Simulation summary

DFT-r2SCAN run on AlCrP2O2N4 [Pmc2_1, #26] finished: energy of formation = -1.38 eV per atom
DFT-r2SCAN run on Sc2Ni6Ga [C2/m, #12] finished: volume = 13.2 Å³ per atom
DFT-r2SCAN run on Cu3Al [P6_3/mmc, #194] finished: shear modulus = 55 GPa, Young's modulus = 147 GPa [experiment: Cu3Al (bcc, Im-3m): Young's modulus = 81.4 GPa (polycrystal, 873 K)]
DFT-r2SCAN run on B1 YN, temperature: 300, carriers: holes, doping: 19 finished: ratio of the best axis's peak power factor with holes at 300 K by AMSET to the worst axis's at that doping = 1.0, peak figure of merit with holes at 300 K for an assumed lattice = 0.29, holes' deformation potential = 3.6 eV, electronic permittivity, as AMSET was given it = 9.6, static permittivity, as AMSET was given it = 79.1, polar phonon's effective energy = 68 meV
r2SCAN+rVV10 run on CsBiO2 [C2/c, #15] finished: shear modulus = 13.6 GPa, Young's modulus = 35 GPa
DFT-r2SCAN run on columbite-type SnO2 finished: computed Kane energy of the transition across the least direct gap = 0.65 eV
DFT-r2SCAN run on La16Al15SbO48 [R3, #146], (11-20) surface finished: surface energy = 1.32 J/m²
DFT-r2SCAN run on NaLaSn2(P2S6)2 [P1, #1] finished: bulk modulus = 25 GPa
r2SCAN+rVV10 run on K6O2Se [P-31m] finished: energy of formation = -1.18 eV per atom
DFT-HSE06 run on Al7O3(PO4)5 [P1, #1] finished: computed least direct gap = 6.62 eV
DFT-r2SCAN run on HfTa2Nb5 [Cmmm, #65] finished: net moment = 0.00 μB per atom
DFT-r2SCAN run on Lu3ZnAs3Te [I-43m] finished: energy of formation = -1.27 eV per atom
r2SCAN+D4 run on As2Te [P-3m1, #164] finished: bulk modulus = 38 GPa
DFT-r2SCAN run on BaBe3O4 [P-62c, #190], (10-14) surface finished: surface energy = 1.21 J/m²
r2SCAN+rVV10 run on KAl2GeAs [P3m1, #156], temperature: 300 finished: lattice thermal conductivity along c at 300 K by the Boltzmann equation in r2SCAN = 2.64 W/(m K)
DFT-r2SCAN run on Pt2AlSi3 [P-4m2, #115], (1 1 2) surface finished: work function = 5.01 eV